First-principles data

Formula	Symmetry	System	Functional	Calculated energy band gap [eV]
Ga4TeSe3	P3m1	-0.5% biaxial strain in the (0001) plane	HSE06@PBE	1.22
ordered Cd0.5Zn0.5Te	No. 156	at 6 GPa	r2SCAN	1.65